DFT results

Formula	System	Theory	Lattice constant a [Å]	Lattice constant b [Å]	Height between the outermost atoms [Å]
Bi$_2$In$_2$Sb$_2$Te$_9$	two-dimensional crystal	DFT-PBEsol	4.274	11.28	7.360